Calculated properties

| Compound | Symmetry | Functional | Result |
|---|---|---|---|
| Cu2GeO4 | I41/a, no. 88 | r2SCAN+U+rVV10 | compression modulus 118 GPa |
| Ta4Fe3Co3Si2 | P-6m2 | r²SCAN | ΔHf -0.39 eV/atom |